Calculated properties

Formula	Symmetry	Case	Method	Remark	Result
the gas-phase abstraction Co(tmeda)Cl2 + O → Co(CH3N(CH2)CH2CH2N(CH3)CH3)Cl2 + OH	-	tmeda: tetramethylethylenediamine	transition-state theory with Eckart tunneling on ωB97M-V//ωB97X-D3(BJ)	not checked against measurements; a far lower saddle may exist; overstated, as the saddle lies below the reactants; the pair may be trapped as a complex	common logarithm of the reaction probability per collision, high-pressure limit, 100 °C, quartet path 0.0; common logarithm of the reaction probability per collision, high-pressure limit, 200 °C, quartet path -0.2; common logarithm of the reaction probability per collision, high-pressure limit, 300 °C, quartet path -0.6; common logarithm of the reaction probability per collision, high-pressure limit, 400 °C, quartet path -1.1
reaction of the HF2⁻ anion with Si(NH2)3–NHBH2 (model compound for SiBN) that cleaves the Si–N linkage in water	-	with 3 extra explicit water molecules and 1 M etchant, via an associative route	LC-ωPBE-D3(BJ)/SMD//B3LYP-D4	this method missed its lab check	Gibbs free energy difference ΔG at 25 °C of transition state 1 (Si-F formation accompanied by H transfer) with respect to the sum of the isolated reactants 57.9 kJ mol⁻¹; ΔG(separated reactants → intermediate adduct) at 25 °C 51.4 kJ mol⁻¹; free energy of the second transition state (Si–N bond breaking and hydrogen transfer) with respect to the isolated reactants at 25 °C 59.1 kJ mol⁻¹
rupture of the Si–N linkage of Si(NH2)(OH)2-NH2, a molecular model of silicon nitride, by HF together with HCl in aqueous medium	-	reactants plus 3 explicit H2O, preformed etchant complex conc. 1 M, associative mechanism	DLPNO-CCSD(T)/CBS//B3LYP-D4 plus ωB97M-V/SMD solvation	this method missed its lab check	G(INT3, adduct) − G(separated reactants) at 25 °C -126.4 kJ mol⁻¹; Gibbs free energy of the fourth transition state (Si-N bond cleavage) relative to the separated reactants at 25 °C -83.6 kJ mol⁻¹; relative free energy of the product complex (PC) at 25 °C, with the sum of the isolated reactants set to zero -164.4 kJ mol⁻¹
bare (100)-oriented copper surface	-	surface Cu atom (bonded to 8 Cu, and to Si of the adsorbate; level with the adsorbate-free surface's top heavy atom) beside reacted SiHCl3 (split into Cl2HSi (on Cu) and Cl (on Cu)), adsorption density 0.99 nm⁻²	r²SCAN ΔSCF on r²SCAN+rVV10 geometries	its lab check passed, but had no case like this; other products may be lower	Cu 2p3/2 core-level binding energy (CLBE, Fermi-level reference, aligned to one measured peak) 932.89 eV; XPS chemical shift of Cu 2p3/2 from the substrate component 0.09 eV; initial-state Cu 2p3/2 chemical shift referenced to the substrate signal -0.01 eV; Cu 2p3/2 final-state shift vs. the substrate line 0.10 eV
pristine (110) face of NiAl	-	ordered monolayer of the phosphonic acid C6H2F5O3P (R-PO(OH)2 → RPO3H* + ½ H2, R = pentafluorophenyl)	optB88-vdW on rev-vdW-DF2 geometries	not checked against measurements; a small difference, which magnifies errors	reaction energy per additional molecule as coverage goes from 2.89 to 3.46 nm⁻² (negative if favourable) -2.8 eV; reaction energy per additional molecule as coverage goes from 3.46 to 4.33 nm⁻² (negative if favourable) -2.8 eV
indium gallium zinc oxide (InGaZnO4)	#10	Hf–Zn defect pair (Hf_In–Zn_Ga), Ga and Zn ordered in rows, charge +1, spin 1/2, on the In site with 6 O at a mean 2.19 Å, about Cs symmetry, nucleus: Hf with 7 O at 2.08 to 2.33 Å, part of the defect, 6.18 Å from the atom with the most spin	r²SCAN on HSE06 geometries	-	atomic spin population (Voronoi partitioning) 0.000 electrons
elemental silver (Ag)	#225	Hf diffusing by the vacancy mechanism, Ag-site substitutional–vacancy pair, vacancy also on the Ag site	r²SCAN	-	Bader charge on Hf in the most stable configuration 1.66 e; magnetic moment of the hafnium atom in the minimum-energy configuration 0 μB; defect relaxation volume in the ground state -2.4 Å^3; minimum Hf-Ag distance in the ground state 2.90 angstrom
NbAs	I41md	cleavage on the (001) plane, NbAs-type structure, cut between atomic planes 1.97 Å apart, with Nb outermost on one side and As on the other	RPBE on rescaled r²SCAN geometries	not checked against measurements; the clean faces are a reconstruction, which may need heat to form	relaxed cleavage energy (sum over both faces, 1×1 cell) 1.758 J/m2
fluorinated α-Al2O3(0001) with 15.3 F/nm²	-	ligand transfer F* + In(CH3)3 → CH3* + InF(CH3)2, which hands CH3 to a top Al atom (originally bonded to 3 O and 3 F), 1.37 nm² surface cell	RPBE//r²SCAN+rVV10	not checked against measurements	adsorption energy E_ads prior to reaction, with negative values for exothermic adsorption 0.26 eV; ΔEr from isolated reactants to desorbed products 1.70 eV; ΔE_rxn (separated reactants → adsorbed products, before desorption) 0.96 eV; energy to desorb the gaseous product 0.74 eV
reaction Mo(PhEt)2* → Mo(PhEt)* + PhEt* on Mo(110) precovered with 9.1 CO per nm²	-	1.75 nm² cell, PhEt: ethylbenzene	harmonic transition-state theory on RPBE//rev-vdW-DF2	the path may rise further; any barrier to entering the layer is left out; only an estimate, as no saddle converged; may be too fast, as any rise to the separated fragments isn't counted	log10 of the reactive uptake coefficient at 300 °C, excluding site blocking by the layer -32.6
aqueous-phase Hf–O bond breaking by the HF2⁻ anion in hafnium silicate modeled by the HfF3-OSi(OH)3 cluster	-	3 additional explicit water molecules, 1 M etchant, pathway in which the metal first binds the incoming group	r²SCAN-D4/SMD//B3LYP-D4	this method missed its lab check; includes the metal's uptake of water; the metal may hold too few waters; forms with a further bridge, which can be much lower, were left out	Gibbs free energy of TS2 (Hf–F bond formation with H transfer) relative to the separated reactants at 25 °C -80.9 kJ mol⁻¹; Gibbs energy of the 2nd intermediate with respect to the infinitely separated reactants at 25 °C (bond retained, new group other than water coordinated to the metal) -129.7 kJ mol⁻¹; G(INT3) − G(separated reactants) at 25 °C with the bond intact and a new non-water group bound to the metal -137.8 kJ mol⁻¹
CaF2	Fm-3m	Pb on Ca's site	HSE06	-	nearest-neighbour Pb–F distance, charge state +2 2.17 angstrom; Pb off-site displacement, q = +2 0.00 angstrom; nearest-neighbour Pb–F distance, charge state 0 2.48 angstrom; Pb off-site displacement, q = 0 0.01 angstrom; nearest-neighbour Pb–F distance, charge state -2 2.50 angstrom; Pb off-site displacement, q = -2 0.33 angstrom
rutile stannic oxide	-	Ta–vacancy defect pair (Ta_Sn–V_Sn), in the lowest-energy configuration along its migration path	GGA-PBEsol	not checked against measurements	lowest principal elastic dipole moment at charge -3 and EF = Ev (positive sign: defect expands the lattice) 3.6 eV; median eigenvalue of Pij for q = -3 and EF = Ev (positive = lattice expansion) 8.4 eV; most positive principal value of the elastic dipole tensor for charge state -3, Fermi level pinned at the VBM (positive for an expansive defect) 9.4 eV
shorted parallel-plate capacitor made of (0001)-oriented WZ AlN and (101)-oriented, oxygen-terminated RuO2 electrodes	-	8 cation planes thick, rutile RuO2 strained to fit the film, single domain, polarized from bottom to top, with one N moved from the film's outermost layer into the electrode at the top interface, one per 50 Å², neutral cell	PBEsol with a finer k-mesh on r²SCAN+rVV10 geometries	not checked against measurements; an electrode reconstructed	energy to remove that N from the film and insert it into the electrode 5.99 eV
titanium disilicide (TiSi2)	#63	Pd atom occupying a Ti lattice site, chemical-potential range limited by precipitation of the pure elements or by vacancies forming spontaneously, without other compounds as competing phases	r²SCAN	not checked against measurements	dissolution energy of Pd from bulk Pd (Ti-rich) 2.49 eV; dissolution energy of Pd from bulk Pd (Si-rich) 1.08 eV
iridium (Ir)	#225	random distribution of Ti on the Ir sublattice, c = 2.9/100 per lattice site	GGA-PBEsol	-	minimum Ti–Ti nearest-neighbor distance 2.84 angstrom; shortest Ti–Ir distance 2.62 angstrom; minimum Ir–Ir nearest-neighbor distance 2.66 angstrom
ordered Ga0.875Al0.125As	#216	Bi atom occupying a Ga lattice site, atomically ordered alloy, substitution at the 4a Wyckoff site, 4 neighbouring As atoms, average site–As distance 2.46 Å	r²SCAN with HSE06 band edges	a charge may not be stable	highest thermodynamically stable charge state 2 e
amorphous In2O3	-	O atom (bonded to 4 In; 1.82 Å from the defect) at an O vacancy holding two H (charge +2; as one H on metal and a hydroxyl; the missing O was bonded to 3 In; nearest metals In at 2.2 Å, In at 2.3 Å, In at 2.4 Å, In at 3.2 Å and In at 3.2 Å)	LAK on r²SCAN geometries	such values missed their lab check; a learned potential made the glass	nuclear quadrupole coupling constant C_Q of ¹⁷O -2.83 MHz
wurtzite AlN	P63mc	Zn on Al's site next to a vacancy of N, charge -1, spin 1/2, about Cs symmetry, nucleus: Zn with 3 N at 2.03 to 2.09 Å, part of the defect, 2.86 Å from the atom with the most spin	DD-PBE0 on HSE06 geometries	-	quadrupole coupling constant of ⁶⁷Zn 12.1 MHz; atomic spin population (Voronoi partitioning) 0.083 electrons
Al2O3-covered GaN(0001)	-	N atom (bonded to 3 Ga at 1.87 to 1.90 Å; 2.0 Å from the defect's centre; 4.1 Å into the GaN from the interface at the Ga face (0001) of GaN) at a Ga vacancy (charge +3; 3.4 Å into the GaN from the interface at the Ga face (0001) of GaN) in a stack	r²SCAN ΔSCF on HSE06 geometries	atoms' shifts narrowly missed their lab check; one small model of the interface; the glass has partly ordered; includes a wider rearrangement of the stack; atoms move off their sites	N 1s core-level shift (CLS) from the mean binding energy inside the GaN in the absence of the defect -0.67 eV
gas-phase oxidative-addition pathway from CoCl2 + CH4 to CoH(CH3)Cl2	-	-	PBE0-D3(BJ) on a saddle from the learned potential OrbMol-v2	not checked against measurements; DFT didn't confirm this saddle	transition-state electronic energy relative to the separated reactants (quartet path) 299.5 kJ/mol
reaction of adsorbed Al(CH3)2 with adsorbed CuI to form adsorbed Al(CH3)2I and an adsorbed copper atom on Al/Cu-terminated θ-CuAl2(101)	-	-	r²SCAN+rVV10//rev-vdW-DF2	this method puts whole depositions too far uphill; an adsorbate has partly split	ΔrE for separately adsorbed species 0.08 eV
gas-phase proton-transfer reaction GaH2(C2H5) + H2 → GaH3 + C2H6	-	-	ωB97M-V//ωB97X-D3(BJ)	-	Eckart transmission coefficient for the highest-energy transition state at 100 °C 7.1; Eckart transmission coefficient for the highest-energy transition state at 200 °C 2.8; Eckart transmission coefficient for the highest-energy transition state at 300 °C 2; Eckart transmission coefficient for the highest-energy transition state at 400 °C 1.6
hafnium dioxide (HfO2)	#29	Mg–Si defect pair (Mg_Hf–Si_Hf), charge -3, spin 1/2, about C1 symmetry, nucleus: O with 1 Si at 1.68 Å and 2 Hf at 2.17 to 2.21 Å, 1.68 Å from the atom with the most spin	DD-PBE0 on HSE06 geometries	the electron may be partly the host's own; the sign means little, as η is near 1	¹⁷O CQ 3.09 MHz
solid Zn(C13H22N)(Et) (C13H22N has SMILES Cc1c(C)c(CCN(C)C)[c-](C)c1C)	-	molecular solid crystallizing in P21/c, primitive cell containing 8 formula units	rev-vdW-DF2	this method missed its lab check on differences between like compounds; the molecule's bonding changes as it leaves the crystal; this functional's sublimation energies depend on the pseudopotentials	sublimation energy at 0 K without ZPE 117.4 kJ mol⁻¹; estimated sublimation enthalpy ΔH_sub at 298 K (static ΔE_sub − 2RT) 112.4 kJ mol⁻¹; energy cost of breaking up the lattice into free molecules without geometry relaxation 124.8 kJ mol⁻¹; energy of the gas-phase optimised molecule relative to the isolated molecule in its crystal conformation -7.4 kJ mol⁻¹
low-cristobalite SiO2(101) (single-silanol coverage: 4.9 nm⁻²)	-	band of the Mo-N stretch of N bonded to two C and Mo (3 modes per cell) at the reacting site before the step O-Mo(NMe2)3* → O-MoH(NMe2)2* + MeN=CH2 (earlier: Mo(NMe2)4 binds at O-H and loses NMe2 as HNMe2), cell area 1.6 nm²	r²SCAN+rVV10	not checked against measurements; less sure, as it couples to atoms that were held	infrared intensity per cell for polarization perpendicular to the surface 12 km/mol
HNMe2 adsorbed on β-Si3N4(10-10) with 4.5 NH2 and 4.5 NH per nm²	-	adsorbed without dissociation, 0.76/nm²	r²SCAN+rVV10	-	smallest H-acceptor separation among surface-donated N-H···N hydrogen bonds 2.15 angstrom
Ru(OH)2Cl2···H2O precursor complex on the gas-phase protolysis pathway to Ru(OH)3Cl + HCl	-	multiplicity = 1	ωB97X-D3(BJ)	-	r_Ru–Cl (bond cleaved in the reaction) 2.21 angstrom; MBO of the Ru–Cl bond that breaks in the reaction 0.95; r_H–O (bond cleaved in the reaction) 0.97 angstrom; MBO of the H–O bond that breaks in the reaction 0.95; Ru–O distance (bond formed in the reaction) 2.18 angstrom; Ru-O Mayer bond order (bond formed by the reaction) 0.37
zinc-blende gallium(III) arsenide	-	As–Cu defect pair (As_Ga–Cu_Ga), lowest formation energy configuration for each q	DD-r²SCAN	-	lowest principal elastic dipole moment at charge -1 and EF = Ev (positive sign: defect expands the lattice) -0.7 eV; median eigenvalue of Pij for q = -1 and EF = Ev (positive = lattice expansion) 1.7 eV; most positive principal value of the elastic dipole tensor for charge state -1, Fermi level pinned at the VBM (positive for an expansive defect) 1.9 eV
amorphous Y2Si2O7 network	-	one triplet O2 molecule, most stable location in one simulation box, center-to-nearest-atom distance in undisturbed glass: 2.4 Å, shortest contact: O···Y 2.65 Å	rev-vdW-DF2 on r²SCAN+rVV10 geometries	not checked against measurements; a learned potential made the glass; the search can miss sites where the gas takes an electron or reacts	E(host + dissolved gas) − E(host) − E(free gas) 0.13 eV
Hf0.5Zr0.5O2 (polar orthorhombic, No. 29) doped with Zn and W on 3.12% and 3.12% of the cation sites respectively	-	unstressed, one Hf15Zr15ZnWO64 special quasi-random structure, single-domain, long axis labelled 1, positive 3 along the polarization relative to the fluorite parent phase	HSE06	not checked against measurements	elastic stiffness constant C11 310 GPa; elastic stiffness constant C22 393 GPa; elastic stiffness constant C33 387 GPa; elastic stiffness constant C23 124 GPa; elastic stiffness constant C13 84 GPa; elastic stiffness constant C12 118 GPa
wurtzite gallium(III) nitride	-	Ca–Zn defect pair (Ca_Ga–Zn_Ga), charge -1, spin 1/2, about Cs symmetry, nucleus: Zn with 4 N at 2.00 to 2.03 Å, part of the defect, 2.03 Å from the atom with the most spin	HSE06	-	quadrupole coupling constant of ⁶⁷Zn 15.5 MHz; asymmetry parameter of the electric-field-gradient (EFG) tensor 0.32; atomic spin population (Voronoi partitioning) 0.012 electrons; net s-electron spin within the atom's projector augmented-wave sphere -0.005 electrons; p-orbital spin population in the atom's PAW sphere -0.005 electrons; d-orbital spin population in the atom's PAW sphere 0.024 electrons